r2SCAN+D3(BJ) predicts that Mg$_{6}$SnAl intermetallic (P4/mmm) (+1.5% biaxial strain in the (100) plane, other dimensions held) has an electronic density of states near the Fermi level (within about 0.2 eV) of 0.400 states/eV per atom. HSE06 gives CsCl-type PdAl an electronic density of states near the Fermi level (within about 0.2 eV) of 0.258 states/eV per atom and an avg. Fermi velocity v$_{F}$ of 12.74 10⁵ m/s. LDA predicts that Ni$_{3}$AgInBi intermetallic (P$\bar{6}$m2) has an electronic density of states near the Fermi level (within about 0.2 eV) of 0.514 states/eV per atom. PBEsol+SOC gives TiMn$_{2}$Mg intermetallic (P4/mmm) (remark: doubtful) an electronic density of states near the Fermi level (within about 0.2 eV) of 0.898 states/eV per atom, a largest on-site spin moment of 2.246 μB and a maximum absolute m$_{orb}$ over all atomic sites of 0.015 μB. MS-PBEl gives L12 VRh$_{3}$ an electronic density of states near the Fermi level (within about 0.2 eV) of 0.507 states/eV per atom and an avg. Fermi velocity v$_{F}$ of 5.157 10⁵ m/s. TASK gives Ru$_{3}$Co$_{3}$Ni$_{2}$ intermetallic (Immm) an electronic density of states near the Fermi level (within about 0.2 eV) of 1.185 states/eV per atom, a spin polarization ratio near the Fermi energy of -9.39 % and a largest on-site spin moment of 1.892 μB. OFR2 gives V2CoNi2Si4 (P3m1) an electronic density of states near the Fermi level (within about 0.2 eV) of 0.458 states/eV per atom, a spin polarization ratio near the Fermi energy of 59.67 % and a largest on-site spin moment of 0.666 μB. r2SCAN gives IrCuAl$_{2}$ intermetallic (Cmme) (-2.4% uniaxial strain along [010], other dimensions held) an electronic density of states near the Fermi level (within about 0.2 eV) of 0.078 states/eV per atom, an E$_{strained}$ − E$_{unstrained}$ of 9.004 meV per atom and a uniaxial stress (tension positive) of -9.275 GPa.